Simulation summary

Task: estimate the DFT (r2SCAN) result for orthorhombic LuZn2 in Imma, No. 74.
Answer: elastic constant C11 168 GPa, elastic constant C12 40.3 GPa, elastic constant C13 50.4 GPa, elastic constant C22 141 GPa, elastic constant C23 50.5 GPa and elastic constant C33 144 GPa

Task: estimate the DFT (r2SCAN) result for Rh4SnAs3 in Pm.
Answer: elastic constant C11 247 GPa, elastic constant C12 150 GPa, elastic constant C13 124 GPa, elastic constant C22 219 GPa, elastic constant C23 126 GPa and elastic constant C33 213 GPa

Q: What does DFT (r2SCAN) give for Ni4Al3Ge in R3?
A: The elastic constant C11 is 283 GPa, the elastic constant C12 is 107 GPa, the elastic constant C13 is 116 GPa, the elastic constant C33 is 301 GPa, the elastic constant C44 is 90.1 GPa and the elastic constant C14 is 10.8 GPa.

Task: estimate the DFT (r2SCAN) result for Y3RhPd2 in P4/mmm.
Answer: elastic constant C11 138 GPa, elastic constant C12 93.5 GPa, elastic constant C13 76.1 GPa, elastic constant C33 155 GPa, elastic constant C44 32.8 GPa and elastic constant C66 31.7 GPa

Q: What does r2SCAN+rVV10 give for monoclinic CsKAgSb in P2_1/m, No. 11?
A: The elastic constant C44 is 19.4 GPa, the elastic constant C55 is 9.4 GPa, the elastic constant C66 is 7.5 GPa, the elastic constant C15 is -4.4 GPa, the elastic constant C25 is 4.1 GPa and the elastic constant C35 is 3.1 GPa.

Q: What does DFT (r2SCAN) give for monoclinic Ca2Pd3O8 in C2/m, No. 12?
A: The elastic constant C44 is 55.8 GPa, the elastic constant C55 is 50.5 GPa, the elastic constant C66 is 28.1 GPa, the elastic constant C15 is -3.9 GPa, the elastic constant C25 is -6.3 GPa and the elastic constant C35 is -11.1 GPa.

Task: estimate the DFT (r2SCAN) result for monoclinic NaCuAsO4 in P2_1/c, No. 14.
Answer: elastic constant C11 110 GPa, elastic constant C12 50.0 GPa, elastic constant C13 44.8 GPa, elastic constant C22 187 GPa, elastic constant C23 92.6 GPa and elastic constant C33 171 GPa

Q: What does r2SCAN+U give for maricite sodium manganese phosphate in Pnma, No. 62?
A: The elastic constant C44 is 24.7 GPa, the elastic constant C55 is 57.3 GPa and the elastic constant C66 is 42.9 GPa.